Computed values

Task: estimate the PBEsol result for MgB₂GeO₆ (R-3).
Answer: bulk modulus B 162 GPa

Task: estimate the MACE-MPA-0 (machine-learned potential) result for Ge₃Te (P4/mmm).
Answer: bulk modulus B 54 GPa

Task: estimate the BEEF-vdW result for Au₇Fe (Fm-3m) (remark: not the ground state).
Answer: bulk modulus B 115 GPa

Q: What does PET-OMAD-S (machine-learned potential) give for AuTiZr (Imma)?
A: The bulk modulus B is 130 GPa.

Task: estimate the PBEsol result for Ag3SbS2TeSe (P1).
Answer: bulk modulus B 27 GPa

Q: What does PET-MAD-S 1.6 (machine-learned potential) give for Hf2MoPd (P4/mmm)?
A: The bulk modulus B is 139 GPa.

Q: What does MACE-MPA-0 (machine-learned potential) give for Pb5STe4 (R-3m)?
A: The bulk modulus B is 39 GPa.

Task: estimate the MACE-MPA-0 (machine-learned potential) result for Rb₂SeCl₄I₂ (I4/m).
Answer: bulk modulus B 7 GPa